According to r2SCAN+rVV10, a surface O atom (bonded to 3 Al, and to In of the adsorbate; 1.8 Å below the adsorbate-free surface's top heavy atom) beside intact adsorbed InCl3 on amorphous Al2O3 with 7.2 OH per nm² (coverage 0.90 per nm²) (remark: one small patch, and a learned potential made the glass; the surface is metastable, as it has a lower form; a bond of the surface opens) has a minimum O–Al bond length of 1.85 Å, a maximum O–Al bond length of 1.94 Å and a d(O–In_ads) of 2.33 Å.